DFT results

With DFT-r2SCAN, we obtain for tetragonal La₂CuGa₃Al₄ (space group P-4m2) a per-atom electron population of the occupied Ga(4s) states of 1.0, a normalized first moment of the occupied Ga 4s projected density of states about EF of -7.34 eV, a per-atom electron population of the occupied Ga(4p) states of 2.3, a normalized first moment of the occupied Ga 4p projected density of states about EF of -3.35 eV, a per-atom electron population of the occupied Al(3p) states of 2.0 and a normalized first moment of the occupied Al 3p projected density of states about EF of -3.59 eV. Calculations on orthorhombic LaMg₆Zn₆ (space group Immm) with DFT-r2SCAN yield a per-atom electron population of the occupied La(5d) states of 3.5, a normalized first moment of the occupied La 5d projected density of states about EF of -1.65 eV, a per-atom electron population of the occupied La(4f) states of 0.1, a normalized first moment of the occupied La 4f projected density of states about EF of -1.21 eV, a per-atom electron population of the occupied Zn(3d) states of 10 and a normalized first moment of the occupied Zn 3d projected density of states about EF of -7.58 eV. With DFT-r2SCAN, we obtain for trigonal Ti₃Ni₄Zn₂ (space group P-3m1) a per-atom electron population of the occupied Ti(3d) states of 3.1, a normalized first moment of the occupied Ti 3d projected density of states about EF of -2.14 eV, a per-atom electron population of the occupied Ni(3d) states of 8.9, a normalized first moment of the occupied Ni 3d projected density of states about EF of -2.33 eV, a per-atom electron population of the occupied Zn(3d) states of 9.9 and a normalized first moment of the occupied Zn 3d projected density of states about EF of -7.28 eV. Calculations on orthorhombic CsCdAmTe₃ (space group Cmcm) with r²SCAN+rVV10 yield a per-atom electron population of the occupied Cs(5p) states of 6.0, a normalized first moment of the occupied Cs 5p projected density of states about EF of -8.63 eV, a per-atom electron population of the occupied Cd(4d) states of 10, a normalized first moment of the occupied Cd 4d projected density of states about EF of -8.65 eV, a per-atom electron population of the occupied Am(6d) states of 2.1 and a per-atom electron population of the occupied Am(5f) states of 6.6. Calculations on trigonal Hf₃Mn₈Al (space group P3m1) with DFT-r2SCAN yield a per-atom electron population of the occupied Hf(5d) states of 3.3, a normalized first moment of the occupied Hf 5d projected density of states about EF of -2.01 eV, a per-atom electron population of the occupied Mn(3d) states of 5.7, a normalized first moment of the occupied Mn 3d projected density of states about EF of -2.68 eV, a per-atom electron population of the occupied Al(3p) states of 2.7 and a normalized first moment of the occupied Al 3p projected density of states about EF of -3.10 eV. Calculations on monoclinic C₁₂H₁₂Cl₂CuN₈O₈ (space group C2/m) with r²SCAN+rVV10 yield a per-atom electron population of the occupied N(2p) states of 3.5, an occupied N 2p band centre relative to the VBM of -5.85 eV, a per-atom electron population of the occupied H(1s) states of 0.6, an occupied H 1s band centre relative to the VBM of -7.80 eV, a per-atom electron population of the occupied Cl(3p) states of 1.4 and an occupied Cl 3p band centre relative to the VBM of -8.95 eV. With r²SCAN+rVV10, we obtain for Rb3Tl2Br9 (space group P-3m1) a per-atom electron population of the occupied Rb(4p) states of 6.0, an occupied Rb 4p band centre relative to the VBM of -9.38 eV, a per-atom electron population of the occupied Tl(6s) states of 1.1, an occupied Tl 6s band centre relative to the VBM of -5.79 eV, a per-atom electron population of the occupied Tl(6p) states of 1.5 and a per-atom electron population of the occupied Br(4p) states of 5.4. With r²SCAN+rVV10, we obtain for triclinic AuAlTe₂ (space group P1) a per-atom electron population of the occupied Au(5d) states of 9.7, an occupied Au 5d band centre relative to the VBM of -4.28 eV, a per-atom electron population of the occupied Al(3p) states of 1.9, a per-atom electron population of the occupied Te(5s) states of 1.8, an occupied Te 5s band centre relative to the VBM of -11.19 eV and a per-atom electron population of the occupied Te(5p) states of 4.4. With DFT-r2SCAN, we obtain for Li2HP3O9 (space group P1) a per-atom electron population of the occupied H(1s) states of 0.4, an occupied H 1s band centre relative to the VBM of -7.48 eV, a per-atom electron population of the occupied P(3p) states of 1.2, an occupied P 3p band centre relative to the VBM of -5.66 eV, a per-atom electron population of the occupied O(2p) states of 5.0 and an occupied O 2p band centre relative to the VBM of -2.85 eV. Calculations on monoclinic UHf₃Se₈ (space group C2/m) with r²SCAN+rVV10 yield a per-atom electron population of the occupied U(6d) states of 2.5, a per-atom electron population of the occupied U(5f) states of 2.9, a normalized first moment of the occupied U 5f projected density of states about EF of -1.07 eV, a per-atom electron population of the occupied Hf(5d) states of 2.6, a per-atom electron population of the occupied Se(4p) states of 4.4 and a normalized first moment of the occupied Se 4p projected density of states about EF of -3.13 eV. With DFT-r2SCAN, we obtain for HfSi2 (space group P6222) a per-atom electron population of the occupied Hf(5d) states of 3.4, a normalized first moment of the occupied Hf 5d projected density of states about EF of -2.47 eV, a per-atom electron population of the occupied Si(3p) states of 2.7 and a normalized first moment of the occupied Si 3p projected density of states about EF of -3.36 eV. With r²SCAN+rVV10, we obtain for In7AlSb8 (space group F-43m) a per-atom electron population of the occupied Sb(5p) states of 3.5 and an occupied Sb 5p band centre relative to the VBM of -2.55 eV. Calculations on ErTaO4 (space group P2/c) with DFT-r2SCAN yield a per-atom electron population of the occupied Er(5d) states of 1.1, an occupied Er 5d band centre relative to the VBM of -2.91 eV, a per-atom electron population of the occupied Ta(5d) states of 2.3, an occupied Ta 5d band centre relative to the VBM of -3.55 eV, a per-atom electron population of the occupied O(2p) states of 4.9 and an occupied O 2p band centre relative to the VBM of -2.20 eV. Calculations on tetragonal SrIrZn₂Ga (space group P4/mmm) with DFT-r2SCAN yield a per-atom electron population of the occupied Ir(5d) states of 8.4, a normalized first moment of the occupied Ir 5d projected density of states about EF of -3.38 eV, a per-atom electron population of the occupied Zn(3d) states of 10, a normalized first moment of the occupied Zn 3d projected density of states about EF of -7.50 eV, a per-atom electron population of the occupied Ga(4s) states of 1.5 and a normalized first moment of the occupied Ga 4s projected density of states about EF of -6.82 eV. With DFT-r2SCAN, we obtain for orthorhombic Y₃Au₂Al₇ (space group Cmmm) a per-atom electron population of the occupied Y(4d) states of 2.2, a normalized first moment of the occupied Y 4d projected density of states about EF of -2.19 eV, a per-atom electron population of the occupied Au(5d) states of 9.5, a normalized first moment of the occupied Au 5d projected density of states about EF of -6.04 eV, a per-atom electron population of the occupied Al(3p) states of 2.3 and a normalized first moment of the occupied Al 3p projected density of states about EF of -3.06 eV. With r²SCAN+rVV10, we obtain for triclinic C₁₃H₁₅ClO₇ (space group P1) a per-atom electron population of the occupied C(2p) states of 2.5, an occupied C 2p band centre relative to the VBM of -6.16 eV, a per-atom electron population of the occupied H(1s) states of 0.6, an occupied H 1s band centre relative to the VBM of -6.80 eV, a per-atom electron population of the occupied O(2p) states of 4.5 and an occupied O 2p band centre relative to the VBM of -5.37 eV. Calculations on KNaPuBr6 (space group P-31c) with r²SCAN+U yield a per-atom electron population of the occupied K(3p) states of 6.0, an occupied K 3p band centre relative to the VBM of -11.86 eV, a per-atom electron population of the occupied Pu(6d) states of 2.3, a per-atom electron population of the occupied Pu(5f) states of 4.9, an occupied Pu 5f band centre relative to the VBM of -1.70 eV and a per-atom electron population of the occupied Br(4p) states of 5.4. Calculations on orthorhombic La₂Ru₃Ga₉ (space group Cmcm) with DFT-r2SCAN yield a per-atom electron population of the occupied La(5d) states of 2.3, a normalized first moment of the occupied La 5d projected density of states about EF of -2.66 eV, a per-atom electron population of the occupied La(4f) states of 0.2, a normalized first moment of the occupied La 4f projected density of states about EF of -1.63 eV, a per-atom electron population of the occupied Ru(4d) states of 7.5 and a normalized first moment of the occupied Ru 4d projected density of states about EF of -1.99 eV. With r²SCAN+U, we obtain for monoclinic ZnCoF₅ (space group C2/c) a per-atom electron population of the occupied Zn(3d) states of 9.9, an occupied Zn 3d band centre relative to the VBM of -2.97 eV, a per-atom electron population of the occupied Co(3d) states of 6.6, an occupied Co 3d band centre relative to the VBM of -4.62 eV, a per-atom electron population of the occupied F(2p) states of 5.7 and an occupied F 2p band centre relative to the VBM of -2.61 eV. With DFT-r2SCAN, we obtain for LaPd4Se2 (space group P42/mnm) a per-atom electron population of the occupied La(5d) states of 2.0, a normalized first moment of the occupied La 5d projected density of states about EF of -3.39 eV, a per-atom electron population of the occupied La(4f) states of 0.2, a normalized first moment of the occupied La 4f projected density of states about EF of -1.87 eV, a per-atom electron population of the occupied Pd(4d) states of 9.3 and a normalized first moment of the occupied Pd 4d projected density of states about EF of -2.65 eV. Calculations on hexagonal YbCuPb (space group P6₃/mmc) with DFT-r2SCAN yield a per-atom electron population of the occupied Pb(6s) states of 1.4, a normalized first moment of the occupied Pb 6s projected density of states about EF of -9.15 eV, a per-atom electron population of the occupied Pb(6p) states of 3.1 and a normalized first moment of the occupied Pb 6p projected density of states about EF of -2.38 eV. Calculations on orthorhombic Y₄Ga₃Sn (space group Pmm2) with DFT-r2SCAN yield a per-atom electron population of the occupied Y(4d) states of 2.0, a normalized first moment of the occupied Y 4d projected density of states about EF of -1.66 eV, a per-atom electron population of the occupied Ga(4s) states of 1.1, a normalized first moment of the occupied Ga 4s projected density of states about EF of -6.18 eV, a per-atom electron population of the occupied Ga(4p) states of 2.4 and a normalized first moment of the occupied Ga 4p projected density of states about EF of -1.90 eV. Calculations on tetragonal MgIn₂Sn (space group P4mm) with DFT-r2SCAN yield a per-atom electron population of the occupied In(5s) states of 1.4, a normalized first moment of the occupied In 5s projected density of states about EF of -4.59 eV, a per-atom electron population of the occupied In(5p) states of 1.9, a normalized first moment of the occupied In 5p projected density of states about EF of -3.46 eV, a per-atom electron population of the occupied Sn(5s) states of 1.7 and a normalized first moment of the occupied Sn 5s projected density of states about EF of -6.84 eV. With r²SCAN+rVV10, we obtain for trigonal FrAu₃S₂ (space group P-3m1) a per-atom electron population of the occupied Au(5d) states of 9.6, an occupied Au 5d band centre relative to the VBM of -3.20 eV, a per-atom electron population of the occupied S(3p) states of 4.7 and an occupied S 3p band centre relative to the VBM of -3.34 eV.